Simulation summary

LuAgTe2 (P3m1), temperature: 300, bands: hse06, carriers: electrons, doping: 19 by AMSET (r2SCAN's bands fitted to HSE06's, with spin-orbit coupling) => AMSET electron mobility along the second-best axis at 300 K 48 cm² V⁻¹ s⁻¹, relative contribution of polar optical phonons to electron scattering in the pure crystal at 300 K 90 %, electron POP scattering rate at 300 K (undoped crystal) 88.0 per ps, electrical conductivity at an electron concentration of 10¹⁹ cm⁻³ and 300 K (AMSET) 80 S/cm, n-type Seebeck coefficient S (10¹⁹ cm⁻³, 300 K, AMSET) -431 μV K⁻¹
AgCd2InSe4 (Pmn21), temperature: 300, carriers: electrons, doping: 19 by r²SCAN => AMSET electron mobility along the second-best axis at 300 K 640 cm² V⁻¹ s⁻¹, relative contribution of polar optical phonons to electron scattering in the pure crystal at 300 K 95 %, electron POP scattering rate at 300 K (undoped crystal) 25.9 per ps, μe (n = 10¹⁹ cm⁻³, 300 K, AMSET) 536 cm² V⁻¹ s⁻¹, electrical conductivity at an electron concentration of 10¹⁹ cm⁻³ and 300 K (AMSET) 859 S/cm, zT_max (n-type, 300 K, assumed κ_lat) 0.14
AuAlTe2 (Ibam), temperature: 300, carriers: electrons, doping: 19 by r²SCAN => AMSET electron mobility along the second-best axis at 300 K 788 cm² V⁻¹ s⁻¹, relative contribution of polar optical phonons to electron scattering in the pure crystal at 300 K 99 %, μe (n = 10¹⁹ cm⁻³, 300 K, AMSET) 270 cm² V⁻¹ s⁻¹, electrical conductivity at an electron concentration of 10¹⁹ cm⁻³ and 300 K (AMSET) 432 S/cm, zT_max (n-type, 300 K, assumed κ_lat) 0.29, electron DP constant 0.7 eV
LuAgCd3Se5 (P3m1), temperature: 300, bands: hse06, carriers: electrons, doping: 19 by AMSET (r2SCAN's bands fitted to HSE06's, with spin-orbit coupling) => AMSET electron mobility along the second-best axis at 300 K 222 cm² V⁻¹ s⁻¹, relative contribution of polar optical phonons to electron scattering in the pure crystal at 300 K 96 %, electron POP scattering rate at 300 K (undoped crystal) 50.9 per ps, electrical conductivity at an electron concentration of 10¹⁹ cm⁻³ and 300 K (AMSET) 549 S/cm, n-type Seebeck coefficient S (10¹⁹ cm⁻³, 300 K, AMSET) -98 μV K⁻¹
KLiO (Cmce), temperature: 300, carriers: electrons, doping: 19 by r²SCAN => AMSET electron mobility along the second-best axis at 300 K 20 cm² V⁻¹ s⁻¹, relative contribution of polar optical phonons to electron scattering in the pure crystal at 300 K 95 %, electron POP scattering rate at 300 K (undoped crystal) 162.6 per ps, μe (n = 10¹⁹ cm⁻³, 300 K, AMSET) 36 cm² V⁻¹ s⁻¹, electrical conductivity at an electron concentration of 10¹⁹ cm⁻³ and 300 K (AMSET) 58 S/cm, zT_max (n-type, 300 K, assumed κ_lat) 0.07
RbInO2 (R-3m), temperature: 300, carriers: electrons, doping: 19 by r²SCAN => AMSET electron mobility along the second-best axis at 300 K 107 cm² V⁻¹ s⁻¹, relative contribution of polar optical phonons to electron scattering in the pure crystal at 300 K 98 %, electron POP scattering rate at 300 K (undoped crystal) 56.1 per ps, electron DP constant 4.8 eV, electronic relative permittivity εel provided to AMSET 3.8, relative permittivity εr (static, AMSET input) 10.6